Simulation summary

1. HfGe11S24 (space group P2, monoclinic): r2SCAN+rVV10 bulk modulus K 25 GPa
2. Li2Ni3O6 (space group C2/m): r2SCAN bulk modulus K 116 GPa